ordered BaCd0.5Zn0.5OS [P3m1], (11-20)-oriented surface, film thickness 4.1 Å by PBEsol -> ionization potential (IP) 4.44 eV
Cu2ZrS3 [C2/m], (100)-oriented surface, film thickness 9.1 Å by HSE06 -> ionization potential (IP) 5.68 eV